Q: What does r2SCAN+rVV10//rev-vdW-DF2 give for the reaction Si2H6* → 2 SiH3* on Si-terminated tetragonal WSi2(112) precovered with 14.5 Si per nm² (1.24 nm² cell) (remark: the same calculation in rev-vdW-DF2 missed its lab check on clean surfaces' barriers; the surface itself rearranges; the layer rearranges into a lower form than its reference; the search may have missed a lower arrangement of the layer)?
A: The reverse activation barrier from the separately adsorbed products is 2.71 eV.

Q: What does optB88-vdW//rev-vdW-DF2 give for the reaction HCOOH* → HCOO* + H* on Ru(10-15) precovered with 0.6 cymene per nm² (1.69 nm² cell, cymene: p-cymene) (remark: the same calculation in rev-vdW-DF2 missed its lab check on clean surfaces' barriers; the search may have missed a lower arrangement of the layer)?
A: The reverse activation barrier from the separately adsorbed products is 1.99 eV.

Task: estimate the r2SCAN+rVV10//rev-vdW-DF2 result for the reaction N2O* → NO* + N* on Rh(111) precovered with 9.9 O per nm² (1.01 nm² cell) (remark: the same calculation in rev-vdW-DF2 missed its lab check on clean surfaces' barriers; the layer rearranges into a higher form than its reference, and a lower one may exist; the barrier may be far too high, as the path may not begin at the reactant's lowest pose; the search may have missed a lower arrangement of the layer; the saddle is mainly another motion than the bond's breaking; the slab's lower magnetic state isn't used).
Answer: reverse activation barrier from the separately adsorbed products 1.49 eV

Task: estimate the optB88-vdW//rev-vdW-DF2 result for the surface reaction H₂(ads) → 2 H(ads) on Mo(110) with 2.3 preadsorbed EtCp ligands per nm² (1.75 nm² cell) (remark: the same calculation in rev-vdW-DF2 missed its lab check on clean surfaces' barriers; the saddle has no imaginary mode on a rigid slab; the saddle is mainly another motion than the bond's breaking).
Answer: reverse activation barrier from the separately adsorbed products 1.24 eV and E_a,app (from the gas-phase reactant) -0.10 eV

Q: What does rev-vdW-DF2 give for the reaction SiH2SiH2* → 2 SiH2* on Ni-terminated δ-Ni2Si(100) (axes b < a < c) precovered with 13.4 Si per nm² (1.05 nm² cell) (remark: this method missed its lab check on clean surfaces' barriers; the barrier may be too high, as the path starts above the reactants' lowest state; the saddle has no imaginary mode on a rigid slab)?
A: The reverse activation barrier from the separately adsorbed products is 1.04 eV and the transition-state energy relative to that on the clean surface, both referenced to the gas phase is 1.92 eV.

Task: estimate the RPBE//rev-vdW-DF2 result for the dissociation of adsorbed SiHCl₃ into adsorbed SiHCl₂ and Cl on the Br-covered, Si-terminated TaSi₂(10-12) surface (7.9 Br nm⁻²) (1.53 nm² cell) (remark: the surface itself rearranges; the layer rearranges into a lower form than its reference; the layer rearranges into a higher form than its reference, and a lower one may exist; the layer has a lower arrangement that the search missed; may include a further rebuilding of the surface; only an estimate, as no saddle converged).
Answer: reverse activation barrier from the separately adsorbed products 1.06 eV

Task: estimate the RPBE//rev-vdW-DF2 result for the reaction SiH₃N(CH₃)₂* → N(CH₃)₂* + SiH₃* on Si-terminated C54-TiSi₂(111) precovered with 8.8 Si per nm² (1.36 nm² cell).
Answer: reverse activation barrier from the separately adsorbed products 1.15 eV and E_a,app (from the gas-phase reactant) 0.84 eV

Task: estimate the RPBE//rev-vdW-DF2 result for Si₃H₈* → SiH₃SiH₂SiH₂* + H* on Cl-precovered Ni/Si-terminated NiSi(111) (6.9 Cl/nm²) (1.16 nm² cell) (remark: the layer rearranges into a higher form than its reference, and a lower one may exist).
Answer: reverse activation barrier from the separately adsorbed products 0.46 eV

Task: estimate the optB88-vdW//rev-vdW-DF2 result for the reaction Ti(cyclo[CCHCHCHCH])* → Ti* + cyclo[CCHCHCHCH]* on Al-terminated γ-TiAl(110) precovered with 15.3 Al per nm² (1.37 nm² cell) (remark: the same calculation in rev-vdW-DF2 missed its lab check on clean surfaces' barriers; the barrier may be far too high, as the path may not begin at the reactant's lowest pose; only an estimate, as no saddle converged).
Answer: reverse activation barrier from the separately adsorbed products 0.15 eV and transition-state energy relative to that on the clean surface, both referenced to the gas phase -0.61 eV

Q: What does r2SCAN+rVV10//rev-vdW-DF2 give for the reaction SiH3CH3* → CH3* + SiH3* on Si-terminated IrSi(011) (axes b < a < c) precovered with 2.5 CH2CHCH2 per nm² (1.57 nm² cell) (remark: the same calculation in rev-vdW-DF2 missed its lab check on clean surfaces' barriers; the layer rearranges into a higher form than its reference, and a lower one may exist)?
A: The reverse activation barrier from the separately adsorbed products is 3.63 eV.

Q: What does r2SCAN+rVV10//rev-vdW-DF2 give for the reaction Si3H8* → SiH3SiH2SiH2* + H* on Si-terminated Mo3Si(110) precovered with 8.9 Cl per nm² (1.35 nm² cell) (remark: the same calculation in rev-vdW-DF2 missed its lab check on clean surfaces' barriers; the surface itself rearranges; the layer rearranges into a higher form than its reference, and a lower one may exist; an adsorbed state may be short-lived; the barrier may be too high, as the path starts above the reactants' lowest state; the saddle has no imaginary mode on a rigid slab; the barrier may be too low, as DFT didn't follow the whole path)?
A: The reverse activation barrier from the separately adsorbed products is 1.39 eV.

Task: estimate the r2SCAN+rVV10//rev-vdW-DF2 result for the reaction NH3* → NH2* + H* on Ru/Si-terminated CsCl-type RuSi(110) precovered with 6.2 N per nm² (0.97 nm² cell) (remark: the same calculation in rev-vdW-DF2 missed its lab check on clean surfaces' barriers; the surface itself rearranges; an adsorbed state may be short-lived).
Answer: reverse activation barrier from the separately adsorbed products 0.95 eV

Q: What does rev-vdW-DF2 give for the reaction SiH2I2* → SiHI2* + H* on Si-terminated tetragonal MoSi2(112) precovered with 4.0 PF3 per nm² (1.24 nm² cell) (remark: this method missed its lab check on clean surfaces' barriers; the surface itself rearranges; the layer rearranges into a lower form than its reference; an adsorbed state may be short-lived; the layer has a lower arrangement that the search missed; the search may have missed a lower arrangement of the layer; only an estimate, as no saddle converged)?
A: The reverse activation barrier from the separately adsorbed products is 2.26 eV.

Q: What does optB88-vdW//rev-vdW-DF2 give for the surface step Ir(CO)* → Ir* + CO* on the Al/Ir-terminated (110) facet of IrAl at 6.8 Al(CH₃)/nm² precoverage (1.02 nm² cell) (remark: the same calculation in rev-vdW-DF2 missed its lab check on clean surfaces' barriers; the layer rearranges into a higher form than its reference, and a lower one may exist; the barrier may be too high, as the path starts above the reactants' lowest state)?
A: The reverse activation barrier from the separately adsorbed products is 1.04 eV.

Q: What does optB88-vdW//rev-vdW-DF2 give for the dissociation of adsorbed RhCl(CO) into adsorbed RhCl and CO on the Al/Rh-terminated RhAl(110) surface bearing 4.0 Cl atoms per nm² (1.01 nm² cell) (remark: the same calculation in rev-vdW-DF2 missed its lab check on clean surfaces' barriers; the barrier may be too high, as the path starts above the reactants' lowest state)?
A: The reverse activation barrier from the separately adsorbed products is 0.45 eV and the transition-state energy relative to that on the clean surface, both referenced to the gas phase is 0.34 eV.

Q: What does RPBE//rev-vdW-DF2 give for the reaction SiH2I2* → SiH2I* + I* on Si-terminated MnP-type RhSi(011) (axes b < a < c) precovered with 4.4 CH2CHCH2 per nm² (1.58 nm² cell) (remark: the layer rearranges into a higher form than its reference, and a lower one may exist; a lower path may have been missed; the saddle is mainly another motion than the bond's breaking)?
A: The reverse activation barrier from the separately adsorbed products is 2.24 eV and the E_a,app (from the gas-phase reactant) is 3.78 eV.

Q: What does optB88-vdW//rev-vdW-DF2 give for the surface reaction HCl(a) → Cl(a) + H(a) over Si-terminated NbSi₂(10-12) precovered by Cl at 9.1 per nm² (1.53 nm² cell) (remark: the same calculation in rev-vdW-DF2 missed its lab check on clean surfaces' barriers; the surface itself rearranges; the layer rearranges into a higher form than its reference, and a lower one may exist; the layer rearranges into a lower form than its reference; the layer has a lower arrangement that the search missed; counts from the reactant's rearranged layer; the search may have missed a lower arrangement of the layer; may include a further rebuilding of the surface)?
A: The reverse activation barrier from the separately adsorbed products is 2.17 eV.

Q: What does rev-vdW-DF2 give for the reaction SiH2I2* → SiHI2* + H* on Co/Si-terminated CoSi(100) precovered with 3.2 Me-amd per nm² (1.56 nm² cell, Me-amd: N,N'-dimethylacetamidinate) (remark: this method missed its lab check on clean surfaces' barriers; the layer rearranges into a lower form than its reference; the layer has a lower arrangement that the search missed; the barrier may be too low, as DFT didn't follow the whole path)?
A: The reverse activation barrier from the separately adsorbed products is 1.41 eV.